{"formula": "Mg2SiO4", "sg": "Cmc21", "case": "Na atom occupying a Si lattice site, substituted fraction x = 1/6", "xc": "PBEsol+SOC", "net spin moment of the cell [μB]": 2.999, "largest spin moment on one atom [μB]": 0.470, "largest orbital moment on one atom, in size [μB]": 0.005}